ZnPS3, V_{P}[0] center in a sheet, 30 atoms per supercell, pure elements as reference by r2SCAN -> formation energy E_f 2.44 eV
L12 Fe3Ge by r2SCAN -> a 3.664 Å, density ρ 8.109 g cm⁻³, mean NN distance 2.591 Å, Ge–neighbour distance averaged over the 12 closest atoms 2.591 Å [observed: a = 3.66 Å (cubic L1_2 (ε1))]